{"formula": "gas-phase dissociative electron attachment e⁻ + FeCpEt(CO) → FeCp(CO)⁻ + C2H5", "xc": "PBE0-D3(BJ)//ωB97X-D3(BJ)", "remark": "not checked against measurements; a ground state's spin is unsure", "thermochemical threshold at 0 K [eV]": 0.88}
{"formula": "gas-phase dissociative ionization e⁻ + PtMe2 → PtMe⁺ + CH3 + 2 e⁻", "xc": "B2GP-PLYP-D3(BJ)//ωB97X-D3(BJ)", "remark": "not checked against measurements; lacks the spin-orbit correction", "thermochemical threshold at 0 K [eV]": 11.91}
{"formula": "gas-phase ion-pair formation e⁻ + CH2tBu → Me2C=CH2⁺ + CH3⁻ + e⁻", "case": "parent molecule: neopentyl radical", "xc": "r²SCAN-D4//ωB97X-D3(BJ)", "remark": "not checked against measurements", "thermochemical threshold at 0 K [eV]": 9.71}
{"formula": "the gas-phase dissociative ionization e⁻ + In(OiPr)2 → In(OiPr)⁺ + OiPr + 2 e⁻", "xc": "ωB97M-V//ωB97X-D3(BJ)", "remark": "not checked against measurements", "thermochemical threshold at 0 K [eV]": 9.41}
{"formula": "gas-phase dissociative ionization e⁻ + C6H5Cl → Ph + Cl⁺ + 2 e⁻", "case": "parent molecule: chlorobenzene", "xc": "PBE0-D3(BJ)//ωB97X-D3(BJ)", "thermochemical threshold at 0 K [eV]": 17.12}
{"formula": "gas-phase dissociative ionization e⁻ + Ga(EtCp) → Ga + EtCp⁺ + 2 e⁻", "xc": "r²SCAN-D4//ωB97X-D3(BJ)", "remark": "not checked against measurements; a ground state's spin is unsure", "thermochemical threshold at 0 K [eV]": 11.24}
{"formula": "Co–Cl bond scission on electron attachment to gas-phase CoCl giving Co⁻ and neutral Cl", "xc": "ωB97M-V//ωB97X-D3(BJ)", "remark": "not checked against measurements; the double hybrid and the other functionals disagree", "thermochemical threshold at 0 K [eV]": 3.16}
{"formula": "gas-phase dissociative electron attachment e⁻ + TeMe(NCO) → TeMe + NCO⁻", "xc": "ωB97M-V//ωB97X-D3(BJ)", "remark": "not checked against measurements", "thermochemical threshold at 0 K [eV]": -0.98}
{"formula": "gas-phase OH⁺ formation via e⁻ + S(OH)2 → S(OH) + OH⁺ + 2e⁻", "xc": "ωB97M-V//ωB97X-D3(BJ)", "remark": "not checked against measurements", "thermochemical threshold at 0 K [eV]": 16.15}
{"formula": "gas-phase dissociative ionization e⁻ + Mo(NtBu)(OH)2 → Mo(OH)2 + NtBu⁺ (rearranged) + 2 e⁻", "xc": "ωB97M-V//ωB97X-D3(BJ)", "remark": "not checked against measurements; a ground state's spin is unsure", "thermochemical threshold at 0 K [eV]": 10.74}
{"formula": "I⁻ production by DEA to gas-phase MgI(OH) with Mg(OH) as the neutral fragment", "xc": "r²SCAN-D4//ωB97X-D3(BJ)", "remark": "not checked against measurements", "thermochemical threshold at 0 K [eV]": 0.40}
{"formula": "dissociative ionization of gaseous Mo(CO)5(OH2) to Mo(CO)5⁺ + H2O + 2e⁻ by electron impact", "xc": "r²SCAN-D4//ωB97X-D3(BJ)", "remark": "not checked against measurements", "thermochemical threshold at 0 K [eV]": 9.31}